Calculated properties

[r²SCAN] ScZr2InC (P4/mmm): EFG V_zz (C) = 0.62 ×10²¹ V/m², EFG asymmetry parameter η at the C site = 0.00
[r²SCAN] Au6Ge2Sb (C2/m): EFG V_zz (Ge) = -3.28 ×10²¹ V/m², EFG asymmetry parameter η at the Ge site = 0.51, Ge quadrupolar coupling constant C_Q (absolute value) = 15.5 MHz, highest NQR transition frequency for Ge = 2.54 MHz, EFG V_zz (Sb) = -8.82 ×10²¹ V/m², EFG asymmetry parameter η at the Sb site = 0.15
[r²SCAN] ZrTiAl2 (P4/mmm): EFG V_zz (Zr) = 1.45 ×10²¹ V/m², EFG asymmetry parameter η at the Zr site = 0.75, Zr quadrupolar coupling constant C_Q (absolute value) = 6.19 MHz, highest NQR transition frequency for Zr = 1.71 MHz, EFG V_zz (Ti) = 1.81 ×10²¹ V/m², EFG asymmetry parameter η at the Ti site = 0.47
[r²SCAN] Ba2AuGa3Sn4 (P-4m2): EFG V_zz (Ba) = -2.18 ×10²¹ V/m², EFG asymmetry parameter η at the Ba site = 0.82, Ba quadrupolar coupling constant C_Q (absolute value) = 12.5 MHz, highest NQR transition frequency for Ba = 6.89 MHz
[r²SCAN+rVV10] Tl2GeCl2F4 (C2/m): EFG V_zz (Tl) = 7.03 ×10²¹ V/m², EFG asymmetry parameter η at the Tl site = 0.62, EFG V_zz (Ge) = 7.12 ×10²¹ V/m², EFG asymmetry parameter η at the Ge site = 0.11, Ge quadrupolar coupling constant C_Q (absolute value) = 33.8 MHz, highest NQR transition frequency for Ge = 5.62 MHz
[r²SCAN] HfVAl6 (P4/mmm): EFG V_zz (Hf) = -7.76 ×10²¹ V/m², EFG asymmetry parameter η at the Hf site = 0.00, Hf quadrupolar coupling constant C_Q (absolute value) = 633 MHz, highest NQR transition frequency for Hf = 136 MHz, EFG V_zz (V) = -4.81 ×10²¹ V/m², EFG asymmetry parameter η at the V site = 0.00
[r²SCAN+rVV10] TlCrP2Se7 (C2): EFG V_zz (Tl) = 9.96 ×10²¹ V/m², EFG asymmetry parameter η at the Tl site = 0.78, EFG V_zz (Cr) = -0.79 ×10²¹ V/m², EFG asymmetry parameter η at the Cr site = 0.28, Cr quadrupolar coupling constant C_Q (absolute value) = 2.87 MHz, highest NQR transition frequency for Cr = 1.45 MHz
[r²SCAN] BiCd2O2(PO4) (Cmc21): EFG V_zz (P) = 0.85 ×10²¹ V/m², EFG asymmetry parameter η at the P site = 0.61
[r²SCAN+rVV10] RbTlGeOSe2 (C2/m): EFG V_zz (Rb) = 3.58 ×10²¹ V/m², EFG asymmetry parameter η at the Rb site = 0.42, Rb quadrupolar coupling constant C_Q (absolute value) = 11.6 MHz, highest NQR transition frequency for Rb = 5.95 MHz, EFG V_zz (Tl) = -13.6 ×10²¹ V/m², EFG asymmetry parameter η at the Tl site = 0.63
[r²SCAN] Hf3Nb2Ga3 (P63/mcm): EFG V_zz (Hf) = -12.9 ×10²¹ V/m², EFG asymmetry parameter η at the Hf site = 0.45, Hf quadrupolar coupling constant C_Q (absolute value) = 1055 MHz, highest NQR transition frequency for Hf = 221 MHz, EFG V_zz (Nb) = -3.43 ×10²¹ V/m², EFG asymmetry parameter η at the Nb site = 0.00
[r²SCAN] KClO2 (Cmcm): EFG V_zz (K) = 1.00 ×10²¹ V/m², EFG asymmetry parameter η at the K site = 0.44, K quadrupolar coupling constant C_Q (absolute value) = 1.46 MHz, highest NQR transition frequency for K = 0.755 MHz, EFG V_zz (Cl) = -50.3 ×10²¹ V/m², EFG asymmetry parameter η at the Cl site = 0.48
[r²SCAN] DyNiZn (P-62m): EFG V_zz (Zn) = 1.60 ×10²¹ V/m², EFG asymmetry parameter η at the Zn site = 0.95, Zn quadrupolar coupling constant C_Q (absolute value) = 4.71 MHz, highest NQR transition frequency for Zn = 1.26 MHz